Computed values

r²SCAN run on F on N's site with added H near the interface of Al2O3 on GaN(0001), Al2O3/GaN interface 1, gallium-polar (0001) orientation of the GaN, 4.7 Å into the GaN (remark: one site in one model; its depth differs with its charge; not checked against measurements) finished: H passivation (binding) energy vs. interstitial H at 5.1 Å depth in GaN, E_F − E_VBM = 0 in GaN, positive if bound = -0.40 eV